Calculated properties

[r²SCAN+rVV10] Na₂CN₂ (disodium cyanamide) (space group C2/m): elongation of the Wulff shape = 1.2, Wulff shape flatness = 1.021, fractional area of the dominant set of symmetry-equivalent faces on the Wulff polyhedron = 31 %, average surface energy γ_avg of the Wulff particle = 0.48 J m⁻², formation energy of a 5-nanometer particle = -0.553 eV/atom, sphericity Ψ of the equilibrium particle shape = 0.84
[r2SCAN] CaAgGe (space group P-62m): mass density = 5.70 g cm⁻³, formation energy with respect to competing phases = 83 meV/atom, E_coh = 3.39 eV/atom, density of states at the Fermi energy = 0.46 per eV per atom